Calculations on LuNbSe4 (C2/c) with PBEsol yield an electronic density of states near the Fermi level (within about 0.4 eV) of 0.191 states/eV per atom.